Simulation summary

Task: estimate the RPBE result for a single Sn atom adsorbed at the B step edge (triangular microfacet) of Ti(0001) (remark: the same calculation in r2SCAN+rVV10 missed its lab check on barriers; the adatom is metastable, as it's lower once it enters or rearranges the surface).
Answer: hopping barrier on the upper terrace 0.108 eV, hopping barrier along the step's foot 0.112 eV, barrier for descending the step by a hop, from its upper edge 1.081 eV, Ehrlich-Schwoebel barrier by a hop (descent saddle less terrace saddle) 0.930 eV, barrier for descending the step by exchange, from its upper edge 0.131 eV and Ehrlich-Schwoebel barrier by exchange (descent saddle less terrace saddle) -0.020 eV

Q: What does rev-vdW-DF2 give for the reaction Al(CH3CH(CH2)CH3)3I* → Al(CH3CH(CH2)CH3)2I* + CH3CH(CH2)CH3* on Al/Cu-terminated η2-CuAl(001) (axes b < c < a) (remark: this method puts whole depositions too far uphill)?
A: The reaction energy (each species adsorbed separately) is -0.86 eV.

Task: estimate the rev-vdW-DF2 result for atomic oxygen adsorbed on the silicon-terminated (021) surface of ZrSi2 (axes c < a < b, the most weakly bound atom of an adsorbed layer of 4.9 O atoms/nm² (3 per cell), with the others left on the surface, most stable site).
Answer: largest displacement of a host atom (in the cell, from all its O atoms together) 0.35 Å and strain energy of the host lattice (in the cell, from all its O atoms together) 0.97 eV

Q: What does LAK with a full core hole on r2SCAN geometries give for an O atom (neighbours Ga at 1.82 Å (which has 4 O), Ga at 1.85 Å (4 O), Zn at 2.05 Å (5 O)) in gallium zinc oxide (amorphous, 5 Ga per 1 Zn) (quenched, defect-free, sample ID 2, 1 eV broadening applied, energy calibrant: measured ZnO peak) (remark: not checked against measurements; a learned potential made the glass)?
A: The peak cross-section of the O K-edge absorption (1st of 2 peaks) is 1.37 Mb and the peak cross-section of the O K-edge absorption (2nd of 2 peaks) is 0.40 Mb.

Q: What does r2SCAN molecular dynamics give for one impact of a neutral 15 eV Ar atom on F/Si(100) at a coverage of 13.5 atoms/nm² (starting from the clean p(2×2) buckled-dimer surface) (impact along the surface normal, aimed at 0.1 Å from the centre of the broadest gap between the top-lying atoms, b = 1.44 Å relative to F 0.5 Å below the top and b = 0.89 Å relative to Si 3.5 Å below the top, slab at 0 K, depths from the host's highest atom, sign negative above it) (remark: one trajectory, not a mean)?
A: The distance from the projectile to its nearest atom (at 289.8 fs) is 3.55 Å.

Q: What does B3LYP-D4/C-PCM with no outer waters give for [Ir(C5H7O2)(H2O)4]2+ (solvent: water) (octahedral, singlet, ligand bound by 2 carbonyl O; ligand, in any protonation state: acetylacetonate)?
A: The highest harmonic wavenumber is 3767 cm-1.

Q: What does r2SCAN+rVV10//rev-vdW-DF2 give for the reaction (CH3)2NNH2* → N(CH3)2* + NH2* on Ru(0001) precovered with 2.9 tmm per nm² (1.02 nm² cell, tmm: trimethylenemethane) (remark: the same calculation in rev-vdW-DF2 missed its lab check on clean surfaces' barriers; any barrier to entering the layer is left out)?
A: The energy of the transition state relative to the gas-phase reactant is -0.29 eV.

Task: estimate the r2SCAN+rVV10 result for initially bare tetragonal SrTiO3(001), SrO-ended, after replacing 14.9 O per nm² by S (1.21 nm² supercell) (remark: a rebuilt layer, which a real surface needn't reach; the slab may be too thin).
Answer: shift of the vacuum level from the unmodified surface (against the potential deep in the slab) 2.70 eV

Q: What does r2SCAN+rVV10 give for the ligand transfer F* + SOCl2 → Cl* + SOFCl, which hands Cl to a top Li atom (originally bonded to 5 F) on LiF (100) (1.18 nm² supercell)?
A: The zero-point correction to the activation barrier (from the adsorbed state) is 0.02 eV, the zero-point correction to the transition-state energy (relative to the separated reactants) is 0.04 eV, the zero-point correction to the adsorption energy before reaction is 0.02 eV and the zero-point correction to the reaction energy (from the separated reactants to the separated products) is 0.01 eV.

Task: estimate the RPBE at r2SCAN's lattice result for a scandium-site vacancy complexed with a hydrogen interstitial (V_Sc–H_i) in cubic scandium oxide (charge state -2, C1 symmetry).
Answer: bond length H-O (at the defect) 0.993 Å and distance H···O (to the nearest acceptor that the defect's H faces) 1.837 Å

Task: estimate the ωB97X-D3(BJ) result for gaseous Mg(OH)(Me-amd) (name: (N,N'-dimethylacetamidinato)(hydroxo)magnesium).
Answer: Mg-O distance 1.777 Å, shortest Mg-N distance (center to ligand) 2.029 Å, longest Mg-N distance (center to ligand) 2.035 Å, N-Mg-N angle 67 degrees, smallest N-Mg-O angle 146 degrees and largest N-Mg-O angle 147 degrees

Q: What does HSE06-D3(BJ)//r2SCAN+rVV10 give for the etch step (*Ge)GeH2Cl + H2O(g) → *GeH + GeH2Cl(OH)(g) (H2O breaking the last Ge-Ge back bond) on Ge(111), with one H on each top Ge atom (1.25 nm² cell) (remark: its k-points omit Γ, so the gap may be too wide)?
A: The theoretical gap of the thin slab with its surface states (before the step) is 1.82 eV, the highest occupied level of the slab (before the step, relative to vacuum) is -5.11 eV, the lowest unoccupied level of the slab (before the step, relative to vacuum) is -3.29 eV, the theoretical gap of the thin slab with its surface states (at the transition state) is 1.79 eV, the theoretical gap of the thin slab with its surface states (after the step, with any gaseous product gone) is 1.82 eV and the highest occupied level of the slab (after the step, with any gaseous product gone, relative to vacuum) is -4.87 eV.

Task: estimate the harmonic transition-state theory on optB88-vdW//rev-vdW-DF2 result for *CH2C(O)CHC(CH)O → *CHC(O)CHC(CH)O + *H over Ir(100) (remark: the same calculation in rev-vdW-DF2 missed its lab check on barriers).
Answer: log10 of the forward rate constant in s⁻¹ (200 °C) 7.4, log10 of the forward rate constant in s⁻¹ (300 °C) 8.4, log10 of the forward rate constant in s⁻¹ (400 °C) 9.1 and log10 of the backward rate constant in s⁻¹ (300 °C, per site at unit coverages) 6.8

Q: What does r²SCAN give for O vacancy with added H near the amorphous Al2O3/amorphous SiO2 interface (z = 0.5 Å into amorphous SiO2, with z = 0 at interface 1) (remark: one site in one model; includes a wider rearrangement of the stack; an unsure charge correction; the same calculation in HSE06 missed its lab check)?
A: The transition level above valence band of amorphous Al2O3 (+1/-1) is 3.36 eV.

Q: What does RPBE on rescaled PBEsol geometries give for magnesium as a solute on the (111) face of copper (space group No. 225) ((332) vicinal, no reconstruction, step B (close-packed, triangular microfacet), 11.7 Å terraces, 1 Mg/7.6 Å of step) (remark: the same calculation in r2SCAN+rVV10 missed its lab check)?
A: The binding energy to the step (from its best terrace site to its best step site, positive if it gathers at steps) is 0.11 eV, the change in the step energy per length (on moving the Mg from the terrace to the step) is -14 meV/Å, the log10 of the ratio of its best step site's occupancy to its best terrace site's (dilute Boltzmann estimate at 25 °C) is 1.9, the log10 of the ratio of its best step site's occupancy to its best terrace site's (dilute Boltzmann estimate at 200 °C) is 1.2 and the log10 of the ratio of its best step site's occupancy to its best terrace site's (dilute Boltzmann estimate at 400 °C) is 0.8.

Q: What does r²SCAN give for tin dioxide (space group No. 136) (rutile-type structure, uniaxial tension along [100], other stresses relaxed)?
A: The transverse strain (along [010], at 15% tensile strain) is -7.9 %, the transverse strain (along [010], at 17.5% tensile strain) is -8.9 %, the transverse strain (along [010], at 20% tensile strain) is -9.7 % and the transverse strain (along [010], at 22.5% tensile strain) is -10.4 %.